Computed values

crystal, case, theory, remark, surface density of contacts between the film's N and the electrode's Si [per nm²], "minimum d(N–Si) across the interface (film N, electrode Si) [angstrom]", average N(film)–Si(electrode) contact distance [angstrom], surface density of contacts between the film's N and the electrode's Ni [per nm²], "minimum d(N–Ni) across the interface (film N, electrode Ni) [angstrom]", average N(film)–Ni(electrode) contact distance [angstrom]
"short-circuited MIM structure (insulator: wurtzite AlN(0001), electrodes: NiSi₂(110))", "8 cation planes thick, fluorite-type NiSi2 strained to fit the film, abrupt single-domain model, at the interface that the polarization points away from", r2SCAN+rVV10, not checked against measurements; an electrode reconstructed, 9.6, 1.83, 1.87, 2.4, 2.01, 2.01